Calculated properties

amorphous SiO<sub>2</sub> with 4.1 OH groups/nm², C atom (in a molecule with no bond to the surface; bonded to H, N and 2 C; one of 2 alike) of intact adsorbed SiH3(NiPr2), areal coverage of 0.69 per square nanometer | r²SCAN ΔSCF on r²SCAN+rVV10 geometries (remark: not checked against measurements; one small patch, and a learned potential made the glass; the surface is metastable, as it has a lower form; at best metastable, as a reacted form is lower) | core-level C 1s binding-energy shift (relative to C bonded to H, N and 2 C in gaseous SiH3(NiPr2)) 0.18 eV | initial-state part of the C 1s shift (relative to C bonded to H, N and 2 C in gaseous SiH3(NiPr2)) 0.85 eV | final-state (screening) part of the C 1s shift (relative to C bonded to H, N and 2 C in gaseous SiH3(NiPr2)) -0.67 eV